| compound | case | method | remark | log₁₀ of the uptake-rate ratio of oxidized Mo to SiO2 at 250 °C | log₁₀ of the uptake-rate ratio of oxidized Mo to SiO2 at 400 °C | log₁₀ of the uptake-rate ratio of oxidized Mo to SiO2 at 550 °C |
|---|---|---|---|---|---|---|
| amorphous MoO3 with 4.1 OH per nm² (a model of molybdenum's native oxide) versus amorphous SiO2 with 4.1 OH per nm² | initial uptake of MoOF4 with no inhibitor, precursor at 10 Pa | transition-state theory on HSE06-D3(BJ)//r2SCAN+rVV10 (no better than guessing on published processes) | r2SCAN+rVV10 missed its lab check on sticking probabilities; first steps on ideal surfaces, not a film's selectivity; one patch of a glass that a learned potential made; the slab has a lower form; this approach missed its lab check on selectivity; uptake on oxidised Mo is rough | -4.5 | -3.0 | -2.0 |